## tetragonal RuCoNiAl$_{3}$ in P4mm, under biaxial strain of -2% in the (001) plane
GGA-PBEsol results
density of states within about 0.2 eV of the Fermi level: 0.403 states/eV per atom
Drude plasma energy (mean over directions): 4.120 eV
Drude plasma energy (in the basal plane): 4.392 eV
resistivity times mean free path, ρλ (mean over directions): 15.24 10⁻¹⁶ Ω m²
resistivity times mean free path, ρλ (in the basal plane): 13.01 10⁻¹⁶ Ω m²
resistivity times mean free path, ρλ (along c): 23.25 10⁻¹⁶ Ω m²

## orthorhombic AuAs in Cmcm, at the lattice parameters of AuSb
GGA-PBEsol results
density of states within about 0.2 eV of the Fermi level: 0.451 states/eV per atom
mean Fermi velocity: 5.778 10⁵ m/s
Drude plasma energy (mean over directions): 4.616 eV
resistivity times mean free path, ρλ (mean over directions): 18.00 10⁻¹⁶ Ω m²

## cubic TaNiSi in F$\bar{4}$3m, P = 5 GPa
WC results
density of states within about 0.2 eV of the Fermi level: 0.730 states/eV per atom
mean Fermi velocity: 3.854 10⁵ m/s

## rhombohedral MgSnCu$_{3}$Ag in R3m
r2SCAN-L results
density of states within about 0.2 eV of the Fermi level: 0.167 states/eV per atom

## CaLaNi2Si4 in Amm2
DFT-LDA results
density of states within about 0.2 eV of the Fermi level: 0.428 states/eV per atom

## Ca2AuB in R3m, on the lattice of Ca2IrB
HSE06 hybrid DFT results
density of states within about 0.2 eV of the Fermi level: 0.573 states/eV per atom

## hexagonal ZrNi$_{2}$In in P6$_{3}$/mmc
r2SCAN meta-GGA results
density of states within about 0.2 eV of the Fermi level: 0.613 states/eV per atom

## trigonal CoBi$_{2}$O$_{6}$ in P$\bar{3}$1m
GGA-PBEsol results
remark: doubtful: two programs disagree under PBEsol
density of states within about 0.2 eV of the Fermi level: 0.548 states/eV per atom
spin polarisation near the Fermi level: -44.66 %

## BaAlCu2 in R3m, on the lattice of BaMgCu2
HSE06 hybrid DFT results
density of states within about 0.2 eV of the Fermi level: 0.556 states/eV per atom
mean Fermi velocity: 5.564 10⁵ m/s

## tetragonal HfZrRuZn in I4/mmm, at the lattice parameters of HfNbRuZn
HSE06 hybrid DFT results
density of states within about 0.2 eV of the Fermi level: 0.211 states/eV per atom

## tetragonal BaNiPF in P4/nmm, under biaxial strain of -1.6% in the (001) plane
DFT-LDA results
density of states within about 0.2 eV of the Fermi level: 0.435 states/eV per atom

## cubic RhNiCuSn in F$\bar{4}$3m
vdW-DF3-opt2 results
density of states within about 0.2 eV of the Fermi level: 0.617 states/eV per atom
mean Fermi velocity: 4.505 10⁵ m/s

## VNbN2 in Pmm2
HSE12s results
density of states within about 0.2 eV of the Fermi level: 0.057 states/eV per atom

## cubic Ba$_{2}$LuPdO$_{6}$ in Fm$\bar{3}$m
r2SCAN meta-GGA results
density of states within about 0.2 eV of the Fermi level: 0.956 states/eV per atom

## tetragonal RhCu$_{2}$Al in P4mm
SCAN+rVV10 results
density of states within about 0.2 eV of the Fermi level: 0.339 states/eV per atom
mean Fermi velocity: 5.386 10⁵ m/s

## trigonal BaMgAu$_{2}$Al$_{2}$ in P$\bar{3}$m1
r2SCAN meta-GGA results
density of states within about 0.2 eV of the Fermi level: 0.376 states/eV per atom

## tetragonal PtAgCu in I4mm
r2SCAN meta-GGA results
density of states within about 0.2 eV of the Fermi level: 0.353 states/eV per atom
Drude plasma energy (mean over directions): 7.122 eV
Drude plasma energy (in the basal plane): 7.509 eV
Drude plasma energy (along c): 6.278 eV
resistivity times mean free path, ρλ (mean over directions): 8.730 10⁻¹⁶ Ω m²
resistivity times mean free path, ρλ (in the basal plane): 7.628 10⁻¹⁶ Ω m²

## VTi3C2Si2 in Pmm2
SOGGA results
density of states within about 0.2 eV of the Fermi level: 0.631 states/eV per atom

## trigonal HfZrNbTe$_{6}$ in P3m1
HSE06 hybrid DFT results
density of states within about 0.2 eV of the Fermi level: 0.355 states/eV per atom

## tetragonal Ga$_{2}$SbS$_{4}$ in I4/m, under biaxial strain of +2.4% in the (001) plane
r2SCAN meta-GGA results
remark: doubtful: a missing or small moment may come from starting with too little spin, or none
density of states within about 0.2 eV of the Fermi level: 0.691 states/eV per atom

## monoclinic CrAs$_{2}$ in C2/m, +3% [001] uniaxial strain
GGA-PBEsol results
density of states within about 0.2 eV of the Fermi level: 0.387 states/eV per atom
energy relative to the unstrained cell: 9.139 meV/atom
uniaxial stress, positive in tension: 6.760 GPa

## Mo6RuCo in Pm-3
optB86b-vdW results
density of states within about 0.2 eV of the Fermi level: 1.307 states/eV per atom
spin polarisation near the Fermi level: -1.03 %
largest spin moment on one atom: 0.773 μB

## tetragonal Y$_{2}$HfP$_{3}$ in I4/mmm
revTPSS results
density of states within about 0.2 eV of the Fermi level: 0.238 states/eV per atom

## tetragonal MoCu$_{2}$Al in P4mm
r2SCAN meta-GGA results
density of states within about 0.2 eV of the Fermi level: 0.384 states/eV per atom
mean Fermi velocity: 5.375 10⁵ m/s
Drude plasma energy (mean over directions): 5.147 eV
Drude plasma energy (in the basal plane): 5.511 eV
Drude plasma energy (along c): 4.328 eV
resistivity times mean free path, ρλ (mean over directions): 11.75 10⁻¹⁶ Ω m²